a-InGaZnO₄ (low density, 5.24 g/cc), O atom (bonded to 2 Ga; 2.90 Å from the defect) at an O vacancy (charge 0; the missing O was bonded to 1 In, 1 Ga and 1 Zn; nearest metals Ga at 1.5 Å, Zn at 1.7 Å, In at 2.3 Å, Zn at 3.0 Å and Zn at 3.2 Å); LAK on r²SCAN geometries (remark: such values missed their lab check; a learned potential made the glass; the structure isn't a minimum in HSE06); oxygen-17 quadrupolar coupling C_Q: 4.31 MHz